DFT results

compound, space group, system, theory, mean distance from Ba to its 7 nearest neighbours [Å], mean distance from Sr to its 7 nearest neighbours [Å]
BaSrCaIn2Sb4, Cm, 1 + 1 superlattice, DFT-r2SCAN, 3.618, 3.559